trigonal NbTa2ReS8 in P3m1 / rev-vdW-DF2 / volume 19 Å3/atom
TiPtSi in Pnma, -0.8% biaxial strain in the (001) plane / r²SCAN / volume 15 Å3/atom
cubic TiNbRu2 in Fm-3m / r²SCAN / volume 15 Å3/atom
trigonal Ag2HgTiO4 in P-3m1 / PW91 / DOS within ~0.2 eV of EF 0.956 states/eV per atom
Ag2ScAlO4 in P-3m1 / PBE / volume 13 Å3/atom
GaAlNP in Pmm2, +2% biaxial strain in the (001) plane, other dimensions held / PBE / calculated energy gap 0.0 eV
orthorhombic Ni3Cd3AlAs in Pmm2, pressurized to 5 GPa / PET-OMat-S (machine-learned potential) / volume 15 Å3/atom
orthorhombic ZrW3Si4 in Pmm2 / PBEsol / ΔHf -0.2 eV per atom
cubic TiAu in Pm-3m, keeping the TiPd lattice / PBE / net spin moment 0.4 μ_B/atom
NiAs-type molybdenum mononitride, under biaxial strain of +1% in the (0001) plane / PBE / length of lattice vector a 2.883 angstrom / lattice constant c 5.658 angstrom / D_calc 8.964 g/cm^3 / average nearest-neighbor distance ⟨dNN⟩ 2.184 angstrom / shortest center-to-vertex distance in the N coordination polyhedron 2.184 angstrom / longest N bond length in the first coordination shell 2.184 angstrom [expt.: unstrained MoN (phase not stated): density = 9180 kg/m³]
monoclinic Zn4SSe2Te in Cm / LDA / calculated minimum direct band gap 1.079 eV
tetragonal MgPb in P4/mmm, under biaxial strain of +1.2% in the (001) plane / PBE (remark: without LO-TO splitting) / highest-frequency Γ mode without LO–TO splitting 138 1/cm